First-principles data

Mn-doped SiGe (F-43m, 3.7×10²⁰ cm⁻³, 1.56% of Si sites substituted) (ordered alloy, neutral dopants in a periodic supercell, undoped r2SCAN lattice parameters, without SOC) was studied in LAK on r2SCAN geometries (remark: not checked against measurements), where its M_rms·V_cell for dopant scattering of electrons (q = 0.57 Å⁻¹, states 0.04 eV from Ec) equals 32 eV Å³.